Simulation summary

CaZnAsH (R-3m, no. 166)
functional: DFT-PBEsol
remark: without LO-TO splitting
ω_max(Γ): 1297 cm⁻¹

CoNi2Ga (P4/mmm, no. 123), under uniaxial strain of -3% in the [001] direction
functional: DFT-PBEsol
remark: without LO-TO splitting
ω_max(Γ): 287 cm⁻¹